crystal, symmetry, theory, remark, top optical phonon [cm⁻¹], expt.
TmCo3Ag2, P6/mmm, PET-OMat-S (machine-learned potential), without LO-TO splitting, 261, -
ZrMoPd6, Pmm2, SevenNet-l3i5 (machine-learned potential), without LO-TO splitting, 195, -
B1 niobium monocarbide, -, PBE, without LO-TO splitting, 517, "zone-centre TO phonon 17 THz, or 567 cm⁻¹ (zone-centre optical mode, TO and LO not distinguished)"
Ca4AsBiO, I4mm, MACE-MPA-0 (machine-learned potential), without LO-TO splitting, 332, -